First-principles data

- GaTi3N2(0001) surface in #194, Ga-terminated, with Ti beneath: r2SCAN meta-GGA WF 4.28 eV
- Ho6Ni2Sn in Immm, (011) surface, ending in half a plane of Sn over Ho: r2SCAN meta-GGA WF 3.27 eV